Simulation summary

1. CaTiO3 with the perovskite structure, (001) film at +3% biaxial strain, space group Pmn21: DFT-LDA (remark: not checked against measurements) strain energy relative to the stress-free cell 97.3 meV per formula unit, mean in-plane stress (positive if tensile) 8.2 GPa
2. anatase polymorph of TiO2, (001) epitaxial film at a biaxial misfit strain of +0.5%, I41/amd phase: r²SCAN+rVV10 (remark: not checked against measurements) strain energy relative to the stress-free cell 1.7 meV per formula unit, mean in-plane stress (positive if tensile) 1.6 GPa
3. LaLuO3 with the perovskite structure, coherent (001) layer, biaxial misfit strain u_m = 0%, Pnma phase: r²SCAN+rVV10 (remark: not checked against measurements) strain energy relative to the stress-free cell -0.1 meV per formula unit, mean in-plane stress (positive if tensile) 0.0 GPa
4. Sr3Ti2O7 in the Ruddlesden-Popper structure, (001) film at -2% biaxial strain, space group Ccce: DFT (PBEsol) (remark: not checked against measurements) strain energy relative to the stress-free cell 120.1 meV per formula unit, mean in-plane stress (positive if tensile) -5.9 GPa
5. rutile-type TiO2 with 2 substitutional Al on the Ti sublattice and 1 vacancy on the O sublattice per 8-formula-unit cell, lowest arrangement found, (101) film strained 50% of the way to the lattice of IrO2, space group P1: DFT (PBEsol) (remark: not checked against measurements) strain energy relative to the stress-free cell 0.9 meV per formula unit, mean in-plane stress (positive if tensile) -0.3 GPa, strain imposed on the film's plane through the basal lattice constant (positive if tensile) -0.83 %, strain imposed on the film's plane through lattice constant c (positive if tensile) 3.51 %
6. rutile TiO2 with 1 Hf for Ti in 8 formula units, (110) film at 0% biaxial strain, space group C2/m: r²SCAN+rVV10 (remark: not checked against measurements; for one orientation of the dopants) strain energy relative to the stress-free cell 0.0 meV per formula unit, mean in-plane stress (positive if tensile) 0.0 GPa
7. rock-salt MgO with 2 Be for Mg in 16 formula units, one quasi-random cell, (001) film at -2% biaxial strain, space group P1: r²SCAN+rVV10 (remark: not checked against measurements) strain energy relative to the stress-free cell 14.0 meV per formula unit, mean in-plane stress (positive if tensile) -6.5 GPa
8. 4-formula-unit SrTiO3 perovskite supercell with 1 Ba substituted for Sr, (001) epitaxial film at a biaxial misfit strain of -1%, P4mm phase: r²SCAN+rVV10 (remark: not checked against measurements; for one orientation of the dopants) strain energy relative to the stress-free cell 9.5 meV per formula unit, mean in-plane stress (positive if tensile) -2.9 GPa
9. 4-formula-unit SrTiO3 perovskite supercell with 1 Hf substituted for Ti, pseudomorphic (111) layer, equibiaxial strain 0%, crystal symmetry P1: DFT-LDA (remark: not checked against measurements; for one orientation of the dopants) strain energy relative to the stress-free cell 1.2 meV per formula unit, mean in-plane stress (positive if tensile) 0.1 GPa
10. rutile phase of TiO2, (101) film clamped to the lattice of SnO2, space group Pc: DFT-LDA (remark: not checked against measurements) strain energy relative to the stress-free cell 134.9 meV per formula unit, mean in-plane stress (positive if tensile) 12.5 GPa, strain imposed on the film's plane through the basal lattice constant (positive if tensile) 3.80 %, strain imposed on the film's plane through lattice constant c (positive if tensile) 9.34 %
11. LaScO3 with the perovskite structure, (001) epitaxial film at a biaxial misfit strain of -3%, P21/m phase: DFT-LDA (remark: not checked against measurements) strain energy relative to the stress-free cell 113.9 meV per formula unit, mean in-plane stress (positive if tensile) -10.0 GPa
12. Sr3Zr2O7 in the Ruddlesden-Popper structure, (001) film at 0% biaxial strain, space group Cmc21: DFT (PBEsol) (remark: not checked against measurements) strain energy relative to the stress-free cell 0.1 meV per formula unit, mean in-plane stress (positive if tensile) 0.0 GPa